DFT-PBEsol gives substitutional P on the Te site (site 2 of 2) in Ge6SSe3Te2 in P3m1 (1-in-6 replacement) (remark: doubtful: it relaxed to a cell whose proportions differ from the given one's by over 8%) a substitutional energy of 0.41 eV.

DFT-HSE06 predicts that a (001) slab of Tl2CO3 (thallous carbonate) in C2/m (film thickness 6.4 Å) has a surface energy of 0.10 J/m2.

DFT-r2SCAN predicts that substitutional Sc on the Y site in Cu2Ir7Y2La in C2/m (1-in-6 replacement) has a length of lattice vector a of 9.211 angstrom, a unit-cell parameter b of 5.318 angstrom, a c of 8.956 angstrom, a doped-site bond distance d_avg, averaged over the 16 nearest neighbours of 3.135 angstrom and a volume change per atom of -0.584 %.

r2SCAN+D3(BJ)-ATM gives substitutional C on the N site (site 2 of 3) in alpha-phosphorus(V) nitride in C2/c (1-in-20 replacement) a substitutional energy of 3.67 eV.

DFT-PBEsol predicts that a (001) slab of MoNb2Ge6 in C222 (film thickness 13.4 Å) has a calculated band gap of 0.00 eV.

DFT-r2SCAN gives a (001) slab of Pd4P in I4_1/a (film thickness 11.1 Å) a mean distance to the closest neighbouring atom of 2.276 angstrom, a slab thickness between the outermost nuclei of 9.921 angstrom and a closest atom–atom distance of 2.216 angstrom.

DFT-HSE06 predicts that AlRh2Sc3 in P4/mmm (remark: doubtful) has a N(E) within ~0.2 eV of EF of 0.301 states/eV per atom.

PET-OMat-S (machine-learned potential) predicts that SrNiSnPb2 in I4mm has a ΔHf of -0.28 eV/atom.

DFT-PBEsol predicts that Te2SeSO8 in Cm (remark: doubtful) has a direction-averaged hole mass mh (harmonic mean) of 2.688 m_e.

DFT-r2SCAN gives a (101) slab of cristobalite-type germanium oxide in P4_12_12 (film thickness 4.1 Å) an ionization potential of 8.72 eV.

r2SCAN+rVV10 gives the (100) surface of CaZn2AlSi in I-4m2 (6.0 Å film) a work function φ of 4.03 eV.

DFT-HSE06 gives MgGa2SnAs4 in I-42m an atomic volume of 25.1 Å³/atom.

MS0 predicts that AlGaYLa in F-43m has a N(E) within ~0.4 eV of EF of 0.449 states/eV per atom.

DFT-r2SCAN gives a (100) slab of Rh3Ru in I4/mmm (film thickness 5.7 Å) a surface energy of 2.77 J/m2.

LDA+SOC predicts that a thin (100)-oriented layer of AgMgRbTe2 (ca. 9 Å thick) has an ionization potential of 4.37 eV.

DFT-HSE06 predicts that a (110) slab of Fe3Ta2La in P4/mmm (film thickness 6.4 Å) has a work function φ of 3.59 eV.

DFT-r2SCAN gives substitutional Mn on the Fe site (site 2 of 5) in Co3Fe5B8 in Pmm2 (doped with 20% manganese) a N(E) within ~0.4 eV of EF of 0.497 states/eV per atom, a spin polarization ratio near the Fermi energy of -19.31 %, a net spin magnetic moment per cell of 6.972 μ_B and a largest atomic spin magnetic moment of 2.308 μ_B.

DFT-HSE06 gives a (100) slab of ScSr2O3Cl in P4/nmm (film thickness 6.1 Å) an electron affinity of 1.55 eV.

DFT-PBEsol predicts that a neutral Sc-on-Ga antisite in Ga3PdRh2Sc3 in P31m (27 atoms per supercell, pure elements as reference) has a defect formation enthalpy ΔHf of 0.42 eV.

DFT-r2SCAN gives substitutional Rb on the Ba site in double perovskite barium holmium niobate (1-in-8 replacement) a substitutional energy of 4.22 eV.

DFT-PBEsol gives Al4ZnNi in I4_1/amd an atomic volume of 15.9 Å³/atom.

SCAN+rVV10 predicts that substitutional As on the Al site (next to 6 Al and 8 Ru) in Al3Ru2 in I4/mmm (doped with 16.7% arsenic) (remark: doubtful: the average over energy may be far from the value at the Fermi level itself, and can even change the other way) has a N(E) within ~0.4 eV of EF of 0.248 states/eV per atom.

DFT (LDA) gives HgMgI2 in R-3m a direction-averaged hole mass mh (harmonic mean) of 1.421 m_e.

DFT-HSE06 predicts that a (010) slab of SnTi3 in Cmcm (film thickness 5.2 Å) has a N(E) within ~0.2 eV of EF of 1.140 states/eV per atom.

In experiments on SnCdCu2Te4 (monoclinic), the density is 6.14 g/cm³. DFT-PBEsol predicts that SnCdCu2Te4 in Fmm2 has a length of lattice vector a of 8.752 angstrom, a unit-cell parameter b of 8.759 angstrom, a c of 12.25 angstrom, a theoretical density of 6.143 g/cm3, a mean distance to the closest neighbouring atom of 2.615 angstrom and an average distance from Cd to its 4 nearest neighbors of 2.803 angstrom.

r2SCAN+D3(BJ) predicts that substitutional Bi on the Se site in AlSeI in C2/m (1-in-12 replacement) has a net spin magnetic moment per cell of 1 μ_B and a largest atomic spin magnetic moment of 0.291 μ_B.

rVV10 gives 1T-titanium(IV) sulfide a N(E) within ~0.4 eV of EF of 0.252 states/eV per atom.

DFT-r2SCAN gives Rh2Mg2Sr in I4/mmm a length of lattice vector a of 4.347 angstrom and a c of 11.11 angstrom.

DFT-HSE06 predicts that a (010) slab of CuGe2P3 in Imm2 (film thickness 11.3 Å) (remark: doubtful: it includes the strain energy of another functional's geometry) has a surface energy of 0.93 J/m2.

PBEsol+U predicts that a (100) slab of Ga3CuGd in I4mm (film thickness 8.2 Å) has a net magnetization of 1.44 μB per atom.

SOGGA11 predicts that a neutral Co-on-Zr antisite in Co3ZrSi2 in P6/mmm (36 atoms per supercell, pure elements as reference) (remark: doubtful: it includes the strain energy of another functional's geometry) has a defect formation enthalpy ΔHf of 2.74 eV.

DFT-r2SCAN predicts that a neutral missing Ge atom (site 1 of 8) in Sn3SiGe4 in Cm (48 atoms per supercell, pure elements as reference) (remark: doubtful: a label or description may not fit the structure that was computed) has a defect formation enthalpy ΔHf of 2.79 eV.